Calculations on an isolated slab with 8 metal-atom layers built from bulk Fm-3m HfO<sub>2</sub> in the (110) orientation (with 3 H2O taken up on each face per 36 Å² cell) with PBEsol on r2SCAN+rVV10 geometries (remark: not checked against measurements) yield an energy of the parent bulk crystal relative to the bulk monoclinic (P21/c) phase of 203.4 meV per cation.
Calculations on Ca/Hf co-doped zinc-blende GaN (12.5% Ca and 12.5% Hf, as fractions of cation sites) (stress-free, one quasi-random Ga36Ca6Hf6N48 cell) with LDA (remark: not checked against measurements) yield an a-axis lattice parameter of 4.596 Å.
Calculations on the reaction GeH4(g) + H* → GeH3* + H2(g) (exchange with a surface group; the molecule's Ge atom gives one of its own H atoms to the leaving group, and takes the surface's) at a surface Si atom on H-covered Si(111) (1.15 nm² cell) with rev-vdW-DF2//r2SCAN+rVV10 (remark: not checked against measurements; the saddle covers only part of the step) yield an E<sub>a</sub> from the adsorbed state of 1.93 eV, an E<sub>TS</sub> relative to separated reactants of 1.79 eV, a reverse activation barrier measured from the adsorbed final state of 2.19 eV and an overall reaction barrier, maximum energy rise from any state to a subsequent state, including product desorption of 1.93 eV.
With PBEsol + transition-state theory with r2SCAN vibrations, we obtain for tetragonal Al<sub>3</sub>Ti (I4/mmm) (stoichiometric crystal, D022 structure) (remark: the same calculation in r2SCAN missed its lab check on diffusion in compounds) an E<sub>a</sub>(Al, ⊥ c, 300 °C) for net transport, non-tracer of 3.12 eV, a lg(D<sub>⊥c</sub>/(cm²/s)) of Al, net-transport non-tracer diffusivity, T = 100 °C of -42.9, a lg(D<sub>⊥c</sub>/(cm²/s)) of Al, net-transport non-tracer diffusivity, T = 300 °C of -28.2 and a lg(D<sub>⊥c</sub>/(cm²/s)) of Al, net-transport non-tracer diffusivity, T = 400 °C of -24.2.